r2SCAN meta-GGA run on a-Se-Sb-Ge (46 at.% Sb and 6 at.% Ge, balance Se) (remark: a learned potential made the glass) finished: total dielectric constant (electronic + ionic) = 26.0
r2SCAN meta-GGA run on amorphous Hf81Sr10Y9 oxide (remark: a learned potential made the glass) finished: total dielectric constant (electronic + ionic) = 17.4
r²SCAN+rVV10 run on a-SiAlON (37.1 at.% Si, 2.8 at.% Al, 23.4 at.% O and 36.7 at.% N) (remark: a learned potential made the glass) finished: density = 2.873 g/cm^3, Young's modulus = 181 GPa, mean cationic coordination number ⟨CN⟩ = 4.02, average distance between bonded atoms = 1.718 angstrom, formation energy = -1.71 eV atom⁻¹
r²SCAN with HSE06's shift run on amorphous Ga30Ge25Se33Te12 (remark: a learned potential made the glass; this method failed a lab check: Tauc gap, between like materials) finished: calculated Tauc optical gap = 1.03 eV